First-principles data

Bi2OSe2, nanosheet, constrained to the Bi2OS2 lattice
functional: HSE06@PBE
electron affinity: 3.92 eV

CdHgZn2S4 (space group P3m1, #156)
functional: PBE
mean electron effective mass: 0.10 m_e

MnFePd6 (space group P4/mmm, #123), under biaxial strain of +1.5% in the (001) plane
functional: PBEsol
strain normal to the (001) plane: -1.905 %

TiNF (titanium nitride fluoride) (space group F-43m, #216), constrained to the HfNF lattice
functional: PBE
lowest optical phonon at the zone centre (negative if imaginary): -163.2 cm⁻¹